Simulation summary

crystal  case  method  remark  shortest pseudocubic lattice parameter [Å]  middle pseudocubic lattice parameter [Å]  length of the longest pseudocubic cell edge [Å]
HfO2 in the tetragonal P42/nmc phase with 6.25% cerium substitution on the cation sublattice  polar-phase (001) in-plane lattice, ε∥ = 0%, this phase in its lowest-energy epitaxial orientation, single quasirandom Hf30Ce2O64 supercell  PBEsol  not checked against measurements  5.045  5.066  5.247